Simulation summary

Crystal & Symmetry & Functional & Result \\
\hline
Co4B6O13 & I-43m & r²SCAN+U & main component V_zz of the EFG tensor at Co 3.30 ×10²¹ V/m²; asymmetry parameter of the electric field gradient at Co 0.13; magnitude of the Co quadrupole coupling constant 33.6 MHz; highest nuclear quadrupole resonance frequency of cobalt 7.18 MHz; main component V_zz of the EFG tensor at B -0.137 ×10²¹ V/m²; asymmetry parameter of the electric field gradient at B 0.00 \\
V2O5 & Fdd2 & r²SCAN with spin–orbit coupling & spin splitting of the valence band 0.00 meV; conduction-band spin splitting Δ_c 5 meV \\
Sc2Mo3Si4 & Pnma & DFT (r2SCAN) & single-crystal elastic constant C44 128 GPa; single-crystal elastic constant C55 109 GPa; single-crystal elastic constant C66 97.8 GPa \\
Y2CoAl3 & R-3m & DFT (r2SCAN) & largest spin magnetic moment in an atom-centered sphere 1.53 Bohr magnetons \\